r²SCAN+rVV10 predicts that the reaction Si-H + HCl → Si-Cl + H2 of one molecule with one Si-H bond in hydrogenated amorphous silicon, with 10% H (modelled as H12Si108) (at one 1.49 Å bond picked for a low transition state, with the attacked Si bonded to H at 1.49, Si at 2.34, Si at 2.36 and Si at 2.37 Å, and the leaving H to 1 Si, before the molecule comes) (remark: a learned potential made the glass) has a Bader charge of the attacked Si of 0.66 e and a Bader charge of the leaving H of -0.63 e. r²SCAN+rVV10 gives the reaction Si-O + HCl → Si-Cl + H-O of one molecule with one Si-O bond in amorphous SiOCN with 11% H (modelled as Si40O40N18C10H14) (at one 1.62 Å bond picked for a low transition state, with the attacked Si bonded to 3 O and 1 N, and the leaving O to 2 Si at an angle of 111° to the bond, in the product) (remark: the glass is a bond-switching model; the attacked bond doesn't fully break) a Bader charge of the attacked Si of 3.18 e, a Bader charge of the leaving O of -1.50 e, a Bader charge of the molecule's Cl of -0.76 e and a Bader charge of the transferred H of 0.64 e. r²SCAN+rVV10 predicts that the reaction Si-N + HCl → Si-Cl + H-N of one molecule with one Si-N bond in amorphous Si2N2O (at one 1.72 Å bond picked as typical, with the attacked Si bonded to 4 N, and the leaving N to 3 Si at angles of 118° and 128° to the bond, before the molecule comes) (remark: a learned potential made the glass) has a Bader charge of the attacked Si of 3.10 e and a Bader charge of the leaving N of -2.32 e. r²SCAN+rVV10 predicts that the reaction Si-O + HCl → Si-Cl + H-O of one molecule with one Si-O bond in borophosphosilicate glass with a 3:2:14 molar ratio of boron to phosphorus to silicon (model composition Si28B6P4O75) (at one 1.6 Å bond picked for a low product, with the attacked Si bonded to 4 O, and the leaving O to 1 B and 1 Si at an angle of 140° to the bond, with the molecule beside it, before it reacts) (remark: the glass is a bond-switching model) has a Bader charge of the attacked Si of 3.28 e, a Bader charge of the leaving O of -1.63 e, a Bader charge of the molecule's Cl of -0.39 e and a Bader charge of the transferred H of 0.37 e. r²SCAN+rVV10 predicts that the reaction Si-O + NH3 → Si-NH2 + H-O of one molecule with one Si-O bond in a-La2Si2O7 (at one 1.62 Å bond picked for a low transition state, with the attacked Si bonded to 4 O, and the leaving O to 1 Si and 2 La at angles of 85° and 125° to the bond, with the molecule beside it, before it reacts) (remark: a learned potential made the glass; other bonds change too) has a Bader charge of the attacked Si of 3.20 e, a Bader charge of the leaving O of -1.56 e, a Bader charge of the molecule's N of -1.31 e and a Bader charge of the transferred H of 0.46 e. r²SCAN+rVV10 gives the reaction Si-O + CH3OH → Si-OCH3 + H-O of one molecule with one Si-O bond in Si30C10O55H30 model of organosilicate glass (SiCOH) with a methyl-to-silicon ratio of 1:3 (at a representative 1.6 Å Si–O bond, attacked Si coordinated by 4 O, leaving O by 2 Si, Si–O–Si angle 147°, before adsorption of the molecule) (remark: the glass is a bond-switching model) a Bader charge of the attacked Si of 3.27 e and a Bader charge of the leaving O of -1.64 e. r²SCAN+rVV10 gives the reaction Si-O + HBr → Si-Br + H-O of one molecule with one Si-O bond in a-Si4O5N2 (one representative Si–O–Si bridge (angle 93°, bond to be broken 1.66 Å), attacked Si linked to 3 O and 1 N, leaving O to 2 Si, molecule alongside but not yet reacted) (remark: a learned potential made the glass) a Bader charge of the attacked Si of 3.21 e, a Bader charge of the leaving O of -1.62 e, a Bader charge of the molecule's Br of -0.21 e and a Bader charge of the transferred H of 0.22 e.